DFT results

With HISS, we obtain for a vacant O site near the interface of orthorhombic-phase HfO2(100) on amorphous SiO2 (at a depth of 5.7 Å in amorphous SiO2 from interface 1, 2-fold coordinated by Si) (remark: one site in one model; includes a wider rearrangement of the stack; the same calculation in HSE06 missed its lab check) an ε(+2/0) − E_VBM (orthorhombic HfO2) of 3.06 eV.